Simulation summary

Calculations on Li substituting for Ge in a sheet of GeTiO3 (1 in 6) with PBE (remark: doubtful) yield an electron affinity χ of 4.71 eV.
With PBEsol, we obtain for the corundum-type gallium oxide (0001) surface (6.7 Å thick film) an electron affinity χ of 4.05 eV. Experiment gives Ga2O3 (C2/m) an electron affinity of 4 eV.
Calculations on the sodium hydride (110) surface (space group Fm-3m) (6.8 Å thick film) with r²SCAN+D3(BJ) yield an electron affinity χ of 0.96 eV.
Calculations on a 2D sheet of Sb2SeTe2 (space group Pm) (1 layer thick) with PBE+D3(BJ) (remark: doubtful) yield an electron affinity χ of 4.41 eV.